Calculated properties

According to r²SCAN+rVV10, La$_7$SbO$_{12}$ [No. 148] has a shear modulus G of 40 GPa and an E of 108 GPa.

According to r2SCAN, CeZr$_2$N$_4$ [No. 62] has a shear modulus G of 96 GPa and an E of 243 GPa.

According to r²SCAN+rVV10, CsSmS$_2$ [No. 194] has a shear modulus G of 27 GPa and an E of 67 GPa.

At the r2SCAN level, Ru2AlSi [Fm-3m] shows a shear modulus G of 133 GPa and an E of 341 GPa.